{"compound": "ScY3La4Se8", "space_group": "R-3m", "method": "r2SCAN+rVV10", "maximum ρλ over the transport axes [×10⁻¹⁶ Ω m²]": 15.3}